First-principles data

Within r2SCAN, of the electrons alone, at long wavelengths, chalcopyrite InGaP₂ (space group I4̄2d) is found to have a birefringence of 0.022 and a refraction index of 3.090.

Measurements on NaOH(H2O)2 (phase not stated) find a refractive index of 1.475 (at 589 nm, greatest principal value). Within r2SCAN, of the electrons alone, at long wavelengths, orthorhombic NaOH·2H₂O (space group Amm2) is found to have a birefringence of 0.096 and a refraction index of 1.499.

Within HSE06, of the electrons alone, at long wavelengths, trigonal CuSbTe₂ (space group P3m1) is found to have a birefringence of 1.343 and a refraction index of 5.040.

Within HSE06, of the electrons alone, at long wavelengths, cubic cesium lithium yttrium fluoride (CsLi₂YF₆) (space group Fm3̄m) is found to have a birefringence of 0.000 and a refraction index of 1.620.